{"compound": "tetragonal LiPt6Ti", "space_group": "P4/mmm, no. 123", "method": "DFT-PBEsol", "formation energy [eV per atom]": -0.67}